## aqueous conversion of [NiCl4(H2O)2]²⁻ (octahedral, triplet) to [NiCl4(H2O)]²⁻ (square pyramidal, triplet), liquid water as the balancing species
PBE0-D3(BJ)/SMD//B3LYP-D4 with no outer waters results
remark: not checked against measurements; a species may have a lower form
Gibbs energy change under standard-state conditions at 25 °C: -9.1 kJ mol⁻¹

## elementary step Al(CH3)3F* + TiF3* → Al(CH3)2F* + Ti(CH3)F3* on the Al-terminated (110) surface of γ-TiAl
RPBE//rev-vdW-DF2 results
remark: may include the slab's own magnetism; a lower minimum lies just before the saddle
activation energy relative to the separately adsorbed reactants: 0.85 eV

## subsurface interstitial Si under the Al-terminated Al3Ta(110) surface, 1.4 Si atoms/nm², most stable site 2.15 to 5 Å deep
RPBE on rescaled rev-vdW-DF2 geometries results
remark: the same calculation in rev-vdW-DF2 missed its lab check on pure metals; metastable, as a structure with a displaced host atom lies over 1 eV lower
absorption energy (Si taken from solid Si, negative if exothermic): 3.22 eV

## TiN (Fm-3m, cubic), mode I cleavage on (110)
DFT (r2SCAN) results
remark: this method missed its lab check; r2SCAN probably overstates the clean faces' magnetism; leaves out plastic flow and lattice trapping
minimum Griffith mode-I fracture toughness over crack-front directions: 1.52 MPa m^0.5
ideally brittle (Griffith) mode I toughness, maximised over crack front orientation: 1.57 MPa m^0.5

## Al (Fm-3m, cubic), Zr substituting for Al at the (111) coherent twin boundary
r²SCAN (VASP) results
defect relaxation volume away from the fault, in the bulk-like region: 9.4 Å3

## pristine Ru(0001), reaction Ru(tmm)(CO)3 → Ru(tmm)(CO)2* + CO* (Ru(tmm)(CO)3 = tricarbonyl(trimethylenemethane)ruthenium) at a full inhibitor layer of N,N-dimethylaniline (bound by PhNMe2 → C8H10N* + ½ H2; 1.9 per nm²), less one molecule per cell,, A = 1.57 nm² per cell
r²SCAN+rVV10 results
shorter forming-or-breaking Ru-C distance at the TS: 1.87 Å
transition-state Ru-C distance of the reacting pairs, longer of the two: 2.88 Å
reacting Ru···Ru separation at the saddle point: 2.80 Å

## manganese atom replacing tungsten in a free-standing 2H-WS2 monolayer
hybrid DFT (HSE06) results
remark: such sites, shapes and spins missed their lab check
Mn–S bond length to the nearest neighbor (q = +1): 2.33 Å
Bader charge of Mn for the defect in charge state +1: 1.07 e
Mn–S bond length to the nearest neighbor (q = 0): 2.33 Å
Bader charge of Mn for the defect in charge state 0: 1.15 e
Mn–S bond length to the nearest neighbor (q = -1): 2.32 Å
Bader charge of Mn for the defect in charge state -1: 1.17 e

## a single Ru adatom on Si(111), with one F on each top Si atom
rev-vdW-DF2 results
remark: the same calculation in r2SCAN+rVV10 missed its lab check on barriers; it lies within the top layers, so is no ordinary adatom; an idealized termination
ΔE_hop, easy direction: 1.795 eV

## a-InGaZnO (In:Ga:Zn = 1:3:2), O atom (bonded to 1 In and 2 Ga; 3.67 Å from the defect) at interstitial H (charge -1; as a hydroxyl; nearest metals Zn at 2.2 Å, Ga at 2.5 Å, Ga at 2.7 Å, In at 2.8 Å and Ga at 3.0 Å)
DFT (r2SCAN) results
remark: such values missed their lab check; a learned potential made the glass; it may ionize in a larger cell; metals trap two of the electrons, and in HSE06 such forms are almost never as stable as charge +1; includes a lasting rearrangement of the glass
¹⁷O quadrupolar coupling constant C_Q: 5.66 MHz
electric field gradient asymmetry parameter: 0.39

## zinc-blende GaAs, Si_i, charge state +2, free-carrier scattering neglected, defect concentration 1 × 10²⁰ cm⁻³, T = 300 K, RTA
PBEsol (partly with r²SCAN force constants) + T-matrix and Boltzmann transport results
remark: the same calculation in r2SCAN missed its lab check on dopants that give free carriers; the defect's scattering is probably a little low; from a small supercell, whose images affect the defect strongly
phonon frequency f_50 at 50% of the accumulated κph: 1.2 THz
MFP below which phonons contribute 50% of the lattice thermal conductivity: 350 nm

## bare Mo(110) versus β-Si3N4(0001) with 6.0 OH and 6.0 NH per nm², initial uptake of bis(cyclopentadienyl)dihydridomolybdenum with no inhibitor, precursor at 10 Pa
transition-state theory on optB88-vdW//r²SCAN+rVV10 (no better than guessing on published processes) results
remark: r2SCAN+rVV10 missed its lab check on sticking probabilities; first steps on ideal surfaces, not a film's selectivity; the slab has a lower form; this approach missed its lab check on selectivity; uptake on Mo(110) may be too high
orders of magnitude in uptake-rate ratio, Mo(110) over hydroxylated Si3N4, at 150 °C: 11.3
orders of magnitude in uptake-rate ratio, Mo(110) over hydroxylated Si3N4, at 250 °C: 9.9
orders of magnitude in uptake-rate ratio, Mo(110) over hydroxylated Si3N4, at 350 °C: 8.9

## NbSi2 (P6222), stoichiometric crystal
r²SCAN + transition-state theory with r²SCAN vibrations results
remark: this method missed its lab check on diffusion in compounds; a lower path may exist
local Arrhenius slope −kB ∂ln D/∂(1/T) at 300 °C for net-transport, non-tracer D of Nb within the basal plane: 6.75 eV
lg(D⊥c/(cm²/s)) of Nb, net-transport non-tracer diffusivity, T = 100 °C: -90.8
lg(D⊥c/(cm²/s)) of Nb, net-transport non-tracer diffusivity, T = 300 °C: -59.0
lg(D⊥c/(cm²/s)) of Nb, net-transport non-tracer diffusivity, T = 400 °C: -50.2
D0 of Nb for net transport (not tracer), ⟂ c: 2 cm²/s
basal-plane activation volume ΔV* of the net-transport diffusion coefficient of Nb (not the tracer coefficient): 1.16 atomic volumes

## bare Rh(111), surface Rh atom (bonded to H and 9 Rh; 0.1 Å above the adsorbate-free surface's top heavy atom) beside intact adsorbed SiMe4, coverage 1.01 per nm²
r²SCAN on r²SCAN+rVV10 geometries results
Q_Bader of Rh (ground state): 0.00 e
Bader charge on core-ionised Rh, counting the hole's positive charge: -0.11 e

## a-InGaZnO (In:Ga:Zn = 1:1:2), O atom (of a hydroxyl; neighbours Zn at 1.95 Å (which has 4 O), Ga at 2.04 Å (5 O), In at 2.62 Å (4 O); H at 0.981 Å; 0.98 Å from the defect) at interstitial H (charge -1; as a hydroxyl; nearest metals Zn at 2.4 Å, Ga at 2.6 Å, Ga at 2.7 Å, Zn at 3.0 Å and Ga at 3.0 Å)
HSE06 ΔSCF on r²SCAN geometries results
remark: a learned potential made the glass; metals trap two of the electrons, and in HSE06 such forms are almost never as stable as charge +1; without the cell's charged background, about 0.2 eV higher per unit of positive charge
core-electron binding energy shift ΔCEBE of O 1s from the O mean in the defect-free film: 1.15 eV

## half-Heusler MgNiBi (F-43m), r2SCAN structure
hybrid DFT (HSE06) results
ρ₀λ product (constant mean free path approximation): 11.2 ×10⁻¹⁶ Ω m²

## a-InGaZnO (In:Ga:Zn = 1:2:1), O atom (of a hydroxyl; neighbours Ga at 1.87 Å (which has 4 O), Zn at 1.98 Å (4 O); H at 0.987 Å; 0.99 Å from the defect) at interstitial H (charge +1; as a hydroxyl; nearest metals Zn at 2.4 Å, Ga at 2.4 Å, In at 2.4 Å, Ga at 2.8 Å and In at 2.8 Å)
DFT (r2SCAN) results
remark: not checked against measurements; a learned potential made the glass; without the cell's charged background, about 0.2 eV higher per unit of positive charge; with the core hole its sign may differ
ΔEB(O 1s, initial state) with respect to the pristine-film O average: 0.71 eV
O 1s binding energy shift in the initial-state approximation, relative to the same atom without the defect: 0.81 eV